Simulation summary

* AgAlSiO₄ (space group #82), B-for-Si substitution, 1 in 5: TM theoretical largest energy gap near the Fermi level 2.099 eV, theoretical ε(lowest unoccupied) − ε(highest occupied) 0.000 eV
* BeCdZn₂S₄ (space group #8), Cl-for-S substitution (site 1 of 8), 1 in 16: r2SCAN+rVV10 (remark: doubtful: the moment doesn't fit the electron count, so bands are partly filled on this k-mesh) total spin moment ms of the cell 0.778 μB, maximum atom-resolved spin moment 0.081 μB
* BaMn₂Bi₂ (space group #139), (100) surface, 9.1 Å film: HSE12 (remark: not the ground state) theoretical band gap 0.0 eV
* CsNaPb2Br6 (space group R3), neutral Li interstitial, 30-atom cell: optB86b-vdW total spin moment ms of the cell 0.994 μB, maximum atom-resolved spin moment 0.488 μB